Simulation summary

HSE06 gives the (010) surface of In3AlN2As2 (Cm) (5.5 Å film) an ionization potential of 5.29 eV.
r2SCAN gives a Sb dopant on a Te site (SbTe) in Pb4 S1 Se2 Te1 (P2/m) (sublattice concentration 1/4) a lattice constant a of 7.590 Å, a lattice constant b of 4.380 Å, a lattice constant c of 7.625 Å, a mean distance from the doped site to its 6 nearest neighbours of 3.096 Å and a change in volume per atom of -0.796 %.
PBEsol predicts that C3 Nb4 Ta2 (Cm) has a density of states within about 0.4 eV of the Fermi level of 0.461 states/eV per atom.
r²SCANh predicts that Cs2 Fe2 I7 Te1 (P1) (distant dopant pair) (remark: not the ground state; doubtful: it includes the strain energy of another functional's geometry) has an interaction energy of the pair (negative for attraction) of 0.205 eV.
HSEsol predicts that Ta4Pt2CoNiCu4Al4 (I-42m) has a calculated band gap of 0.00 eV.
PBEsol predicts that NaSr2Pb2B3N6 (Fmmm) has a formation energy of -0.61 eV/atom.
HSE12s predicts that the (100) facet of Al1 B1 N2 (P4̄m2) (4.2 Å thick layer) has an ionization potential of 6.19 eV.
rev-vdW-DF2 predicts that Bi1 Cu1 Pd14 (Amm2) has a density of states within about 0.4 eV of the Fermi level of 1.355 states/eV per atom.
r2SCAN predicts that Ge2 Nb1 Si2 Ti1 (C2) has a formation energy of -0.42 eV/atom.
optB88-vdW predicts that a neutral Nb-on-Mo antisite in Nb2MoSe6 (P-1) (36-atom cell, from the pure elements) (remark: doubtful: it includes the strain energy of another functional's geometry) has a formation energy of -0.89 eV.
HSE06+D3(BJ) predicts that a freestanding sheet of Mo3 Re2 S7 Te3 (Cm) (1 ML) has a calculated band gap of 0.75 eV.
BLYP gives Al1 Na1 Si1 (P4/nmm) a density of states within about 0.4 eV of the Fermi level of 0.136 states/eV per atom.
HSE06 gives Mg2Zn3S4Se (Cm) a lattice constant a of 20.51 Å, a lattice constant b of 3.941 Å, a lattice constant c of 5.571 Å, a density of 3.464 g/cm³, a mean distance to the nearest neighbour of 2.382 Å and a β of the conventional cell of 105.8 °.
rev-vdW-DF2 predicts that a neutral C monovacancy (VC) (next to 3 Mo and 3 W) in C4 Mo1 W3 (P6̄m2) (32-atom supercell) has a density of states within about 0.4 eV of the Fermi level of 0.249 states/eV per atom.
r2SCAN gives Al1 Cu1 Ni2 (R3̄m) a density of states within about 0.4 eV of the Fermi level of 0.813 states/eV per atom and a largest spin moment on one atom of 0.562 μB.
rev-vdW-DF2 predicts that a Cr dopant on a vanadium site (Cr_{V}) in S4 V1 W1 (P6̄m2) (sublattice concentration 1/4) has a spin polarisation near the Fermi level of -12.83 %, a net spin moment of the cell of 0.626 μB and a largest spin moment on one atom of 0.793 μB.
PET-OMat-S (machine-learned potential) predicts that Be1 Si1 Te4 Tl2 (I4̄2m) has an elastic constant C44 of 10.73 GPa, a Poisson's ratio (Hill average) of 0.274, a longitudinal speed of sound in a polycrystal of 2.454 km/s, a transverse speed of sound in a polycrystal of 1.369 km/s and an elastic Debye temperature of 145.1 K.
PBEsol predicts that As1 Cu5 Pt6 (Immm) has an elastic Debye temperature of 286.6 K.
SG4 predicts that a Hf dopant on an Y site (HfY) in Ga1 Pd1 Y2 (Fm3̄m) (sublattice concentration 1/16) (remark: doubtful: it includes the strain energy of another functional's geometry) has a substitution energy of 0.38 eV.
r2SCAN gives a neutral Se monovacancy (VSe) (8-fold site) in Cs1 Cu4 Se3 (P4/mmm) (32-atom supercell) a density of states within about 0.4 eV of the Fermi level of 0.586 states/eV per atom.
PBEsol+DMFT predicts that Fe1 Sc1 Zn4 (F4̄3m) has a largest lasting moment of a d shell in the paramagnet of 1.208 μB and a largest instantaneous moment of a d shell of 2.036 μB.
r2SCAN predicts that a Mn dopant on a Nb site (MnNb) (5-fold site) in γ-Nb₄N₃ (sublattice concentration 1/20) has a lattice constant a of 4.393 Å, a lattice constant c of 8.606 Å, a mean distance from the doped site to its 5 nearest neighbours of 2.217 Å and a change in volume per atom of -0.258 %.
HSE06 predicts that In2 Rb2 S3 Se1 (Pm) has an energy of mixing from RbInS2 and RbInSe2 in the R-3m structure of 7.099 meV/atom.
r²SCAN+SOC gives the (001) facet of C2 Tc1 U1 (Pnma) (16.4 Å thick layer) (remark: doubtful: it includes the strain energy of another functional's geometry) a surface energy of 2.76 J/m2.